First-principles data

## Ge₂Sn₂S₃Se (space group R3m), strained +1.12% in shear between [11̄00] and [0001]
HSE results
remark: doubtful: it relaxed to a cell whose proportions differ from the given one's by over 8%
ΔE vs. the undeformed cell: 0.215 meV/atom
shear stress: 0.292 GPa

## Bi₂O₂Se (space group I4/mmm), biaxially strained by +1% in the (100) plane
PET-OMat-S (machine-learned potential) results
ΔE vs. the undeformed cell: 1.465 meV/atom
direction-averaged in-plane stress σip (positive for tension): 1.207 GPa

## rock-salt InN, -1% [111] uniaxial strain
PET-OMAD-S (machine-learned potential) results
ΔE vs. the undeformed cell: 1.172 meV/atom
uniaxial stress σ (positive in tension): -2.952 GPa

## Ti₄Ta₄SiGe₃ (space group Amm2), biaxially strained by -2.4% in the (100) plane
MACE-MPA-0 (machine-learned potential) results
ΔE vs. the undeformed cell: 24.01 meV/atom
direction-averaged in-plane stress σip (positive for tension): -9.806 GPa

## Li₃PTeSe₃ (space group Cm), biaxially strained by -0.75% in the (100) plane
PET-MAD-S 1.6+D3(BJ) (machine-learned potential) results
ΔE vs. the undeformed cell: 0.568 meV/atom
direction-averaged in-plane stress σip (positive for tension): -0.484 GPa

## AlInGa₂N₂As₂ (space group Pm), biaxially strained by +4.5% in the (001) plane
PET-OMat-S (machine-learned potential) results
ΔE vs. the undeformed cell: 38.03 meV/atom
direction-averaged in-plane stress σip (positive for tension): 7.227 GPa

## InGaAlAs₃ (space group P3m1), +1.5% [0001] uniaxial strain
r²SCAN+D3(BJ) results
ΔE vs. the undeformed cell: 2.104 meV/atom
uniaxial stress σ (positive in tension): 1.914 GPa

## B₃N₂P (space group Imm2), biaxially strained by -0.5% in the (100) plane
r²SCAN results
ΔE vs. the undeformed cell: 1.028 meV/atom
direction-averaged in-plane stress σip (positive for tension): -3.849 GPa

## Mg2V2O7 (space group C2/m), -0.5% biaxial strain in the (100) plane
LDA results
ΔE vs. the undeformed cell: 0.317 meV/atom
direction-averaged in-plane stress σip (positive for tension): -0.885 GPa

## Cs₅H₃F₂ (space group C2/m), biaxially strained by +2.4% in the (001) plane
r²SCAN results
ΔE vs. the undeformed cell: 2.930 meV/atom
direction-averaged in-plane stress σip (positive for tension): 0.636 GPa

## InGaPSb (space group Pmm2), uniaxial strain ∥ [100]: +3%, transverse dimensions constant
CHGNet 0.3.0 (machine-learned potential) results
remark: doubtful: it relaxed to a cell whose proportions differ from the given one's by over 8%
ΔE vs. the undeformed cell: 3.603 meV/atom
uniaxial stress σ (positive in tension): 1.328 GPa

## stibnite Sb₂S₃, biaxially strained by +3% in the (001) plane
r²SCAN+D4 results
ΔE vs. the undeformed cell: 8.222 meV/atom
direction-averaged in-plane stress σip (positive for tension): 1.699 GPa

## B8 BaO, biaxially strained by +1% in the (101̄0) plane
r²SCAN results
ΔE vs. the undeformed cell: 1.472 meV/atom
direction-averaged in-plane stress σip (positive for tension): 1.319 GPa

## SiC (space group P3m1), biaxially strained by +3% in the (112̄0) plane
PET-OMAD-S (machine-learned potential) results
ΔE vs. the undeformed cell: 29.42 meV/atom
direction-averaged in-plane stress σip (positive for tension): 14.51 GPa

## wurtzite ZnSe, under biaxial strain of +2% in the (112̄0) plane, other dimensions fixed
Stillinger-Weber (force field) results
ΔE vs. the undeformed cell: 8.318 meV/atom
direction-averaged in-plane stress σip (positive for tension): 2.913 GPa

## Ba₃Sc₄O₉ (space group R3̄), biaxially strained by +3% in the (112̄0) plane
GGA-PBEsol results
remark: doubtful: two programs disagree under PBEsol
ΔE vs. the undeformed cell: 20.41 meV/atom

## fergusonite LuTaO₄ (space group C2/c), -1.5% [001] uniaxial strain
r²SCAN+rVV10 results
ΔE vs. the undeformed cell: 2.521 meV/atom
uniaxial stress σ (positive in tension): -4.574 GPa

## AcF2I (space group P-3m1), -2.4% uniaxial strain along [1-100], other dimensions held
r²SCAN+rVV10 results
ΔE vs. the undeformed cell: 5.203 meV/atom
uniaxial stress σ (positive in tension): -2.993 GPa

## PbBrI (space group R3̄m), biaxially strained by +2% in the (0001) plane
LDA results
ΔE vs. the undeformed cell: 2.594 meV/atom
direction-averaged in-plane stress σip (positive for tension): 0.569 GPa

## α-PbO2-type GeO₂ (space group Pbcn), biaxially strained by +1.5% in the (001) plane
r²SCAN results
ΔE vs. the undeformed cell: 5.844 meV/atom
direction-averaged in-plane stress σip (positive for tension): 6.641 GPa

## Ti4ZnInO2 (space group P-6m2), +2.4% biaxial strain in the (10-10) plane
PET-OMAD-S (machine-learned potential) results
ΔE vs. the undeformed cell: 12.26 meV/atom
direction-averaged in-plane stress σip (positive for tension): 5.751 GPa

## NaAlSe2 (space group C2/c), +1.6% biaxial strain in the (001) plane
LDA results
remark: doubtful: it relaxed to a cell whose proportions differ from the given one's by over 8%
ΔE vs. the undeformed cell: 1.407 meV/atom
direction-averaged in-plane stress σip (positive for tension): 0.602 GPa

## RbCrS₂ (space group R3m), biaxially strained by +1% in the (101̄0) plane
SevenNet-l3i5 (machine-learned potential) results
ΔE vs. the undeformed cell: 1.417 meV/atom
direction-averaged in-plane stress σip (positive for tension): 1.030 GPa

## LaPtSbO₆ (space group P312), biaxially strained by -0.8% in the (0001) plane
MACE-MPA-0 (machine-learned potential) results
ΔE vs. the undeformed cell: 1.205 meV/atom
direction-averaged in-plane stress σip (positive for tension): -1.698 GPa

## TiO₂ (space group Pna2₁), uniaxial strain ∥ [010]: +2%, transverse dimensions constant
GFN1-xTB (tight binding) results
ΔE vs. the undeformed cell: 2.173 meV/atom
uniaxial stress σ (positive in tension): 1.630 GPa

## MgZn3O4 (space group Cmmm), -2.4% uniaxial strain along [100], other dimensions held
vdW-DF-cx results
ΔE vs. the undeformed cell: 4.853 meV/atom
uniaxial stress σ (positive in tension): -7.279 GPa

## In₂S₃ (space group C2/m), biaxially strained by +3% in the (001) plane
GGA-PBEsol results
ΔE vs. the undeformed cell: 12.49 meV/atom
direction-averaged in-plane stress σip (positive for tension): 2.748 GPa

## pyroxene-type BiGaO₃, +2.4% [001] uniaxial strain
r²SCAN results
ΔE vs. the undeformed cell: 1.747 meV/atom
uniaxial stress σ (positive in tension): 1.677 GPa

## CdI2-type HfSe₂, strained +1.8% in shear between [11̄00] and [112̄0]
vdW-DF3-opt1 results
ΔE vs. the undeformed cell: 1.201 meV/atom
shear stress: 0.867 GPa

## Be₄Se₃O (space group P4̄3m), +1% [110] uniaxial strain
LDA results
ΔE vs. the undeformed cell: 0.738 meV/atom
uniaxial stress σ (positive in tension): 1.735 GPa

## scheelite CaWO₄, +2% [001] uniaxial strain
optB88-vdW results
ΔE vs. the undeformed cell: 1.671 meV/atom
uniaxial stress σ (positive in tension): 2.001 GPa

## beta-InSe (space group P6₃/mmc), +0.5% [112̄0] uniaxial strain
LDA results
ΔE vs. the undeformed cell: 0.134 meV/atom
uniaxial stress σ (positive in tension): 0.302 GPa